DFT results

compound, space group, system, theory, work function [eV]
orthorhombic IrPd₂Te₃(103) slab, #62, -, r2SCAN, 4.8
Nb6CuTe, Pm-3, (211) surface, r2SCAN, 3.7
orthorhombic VTi₃C₃N(102) slab, #47, -, r2SCAN, 3.7
orthorhombic Pd₄Mg(010) slab, #65, -, r2SCAN, 4.9
orthorhombic Cu₂BaSi(102) slab, #59, -, r2SCAN, 2.2
orthorhombic Ga₃Ta₂Zr₃C(111) slab, #63, -, r2SCAN, 3.5
monoclinic Co₃Sc₂Si₅(111̄) slab, #15, -, r2SCAN, 4.3
LiCuAl, P-3m1, (0001) surface, r2SCAN, 3.1
ErScNi, Pnma, "(210) surface, no spin", r2SCAN, 3.4
rhombohedral Ir₃OsY₂(202̄5) slab, #166, -, r2SCAN, 3.5
Zr2RuPd2, I4/mmm, (112) surface, r2SCAN, 4.0
trigonal Al₃Ag₂C(011̄2) slab, #164, -, r2SCAN, 4.0